Calculated properties

Formula, System, Theory, Remark, Binding energy (positive if bound) relative to interstitial H 7.2 Å into the 4H-SiC (Fermi level at the CBM of 4H-SiC) [eV]
"regular C-C bond with added H near the SiO2/4H-SiC interface (polar faces, model 4)", 1.1 Å into the 4H-SiC from its (0001) silicon-face interface with SiO2 (interface 1), r2SCAN, one site in one model; not checked against measurements, 1.16